With r2SCAN+rVV10, we obtain for Al,F-codoped polar orthorhombic ZrO2 (Pca2₁) with Al on 12.5% of cation sites and F on 6.25% of anion sites (stress-free, one quasi-random Zr28Al4O60F4 cell) (remark: the polar phase is strongly distorted; a more distorted form of the stress-free polar phase is lower; linear only in small fields) a mean strain-clamped static permittivity, electronic plus ionic of 31.4, a static dielectric tensor component ε_11 at fixed strain, with 1 along the long axis a of 18.8, an ε_22^S (static) of 29.7 and a low-frequency dielectric constant along [001], the polar axis, at constant strain of 45.6.
With LDA, we obtain for polar orthorhombic (Pca21) ZrO2 with Y on 3.12% of the cation sites and F on 1.56% of the anion sites (stress-free, one quasi-random Zr31YO63F cell) a mean strain-clamped static permittivity, electronic plus ionic of 24.2, a static dielectric tensor component ε_11 at fixed strain, with 1 along the long axis a of 21.0, an ε_22^S (static) of 26.3 and a low-frequency dielectric constant along [001], the polar axis, at constant strain of 25.4.
With r2SCAN, we obtain for monoclinic (P21/c) ZrO2 with La on 3.12% of the cation sites, Al on 3.12% of the cation sites and compensating vacancies on 1.56% of the O sites (stress-free, one quasi-random Zr30LaAlO63 cell) a mean strain-clamped static permittivity, electronic plus ionic of 20.8, a lowest eigenvalue of the clamped static dielectric tensor of 17.5, an intermediate principal value of the clamped static dielectric tensor of 21.9 and a greatest principal value of the static relative permittivity tensor at zero strain change of 22.9.
With r2SCAN+rVV10, we obtain for P42/nmc tetragonal ZrO2, Mg on 3.12% of cation sites, compensating O vacancies on 1.56% of O sites (clamped to the polar phase's (001) plane at 0% biaxial strain, in its own lowest orientation, one quasi-random Zr31MgO63 cell) (remark: this method missed its lab check) a mean strain-clamped static permittivity, electronic plus ionic of 52.0, a clamped out-of-plane static dielectric constant with the c axis lying in the film plane of 69.0, a lowest eigenvalue of the clamped static dielectric tensor of 18.7, an intermediate principal value of the clamped static dielectric tensor of 65.3 and a greatest principal value of the static relative permittivity tensor at zero strain change of 72.0.
Calculations on In-doped monoclinic ZrO2 (P21/c) with In on 6.25% of cation sites and charge-compensating vacancies on 1.56% of O sites (clamped to the polar phase's (001) plane at -2% biaxial strain, in its own lowest orientation, one quasi-random Zr30In2O63 cell) with r2SCAN+rVV10 (remark: not checked against measurements) yield a mean strain-clamped static permittivity, electronic plus ionic of 18.5, an ε_⊥ at constant strain (long axis ∥ film normal, twofold axis in the film plane) of 15.9, a ⟨ε_∞⟩ of 4.86, a lowest eigenvalue of the clamped static dielectric tensor of 15.6, an intermediate principal value of the clamped static dielectric tensor of 19.4 and a greatest principal value of the static relative permittivity tensor at zero strain change of 20.4.
Calculations on polar orthorhombic HfO2 (S.G. 29, Pca21), 1.56% O site vacancies, uncompensated (stress-free, Hf32O63 cell) with HSE06 (remark: not checked against measurements) yield a mean strain-clamped static permittivity, electronic plus ionic of 20.8, a ⟨ε_∞⟩ of 4.56, a static dielectric tensor component ε_11 at fixed strain, with 1 along the long axis a of 18.5, an ε_22^S (static) of 22.6 and a low-frequency dielectric constant along [001], the polar axis, at constant strain of 21.4.
With PBEsol, we obtain for polar orthorhombic (Pca21) HfO2 with Ba on 3.12% of the cation sites and compensating vacancies on 1.56% of the O sites ((001) film at -1% biaxial strain, one quasi-random Hf31BaO63 cell) (remark: not checked against measurements) a mean strain-clamped static permittivity, electronic plus ionic of 21.7, a low-frequency dielectric constant along the growth direction at constant strain of 22.6, a ⟨ε_∞⟩ of 5.12, a static dielectric tensor component ε_11 at fixed strain, with 1 along the long axis a of 19.6, an ε_22^S (static) of 22.8 and a low-frequency dielectric constant along [001], the polar axis, at constant strain of 22.6.
With LDA, we obtain for tetragonal (P42/nmc) Hf0.5Zr0.5O2 with Y on 6.25% of the cation sites and compensating vacancies on 1.56% of the O sites (clamped to the polar phase's (001) plane at -2% biaxial strain, in its own lowest orientation, one quasi-random Hf15Zr15Y2O63 cell) (remark: the same calculation in r2SCAN+rVV10 missed its lab check) a mean strain-clamped static permittivity, electronic plus ionic of 33.6, a clamped out-of-plane static dielectric constant with the c axis lying in the film plane of 39.0, a lowest eigenvalue of the clamped static dielectric tensor of 22.6, an intermediate principal value of the clamped static dielectric tensor of 37.6 and a greatest principal value of the static relative permittivity tensor at zero strain change of 40.6.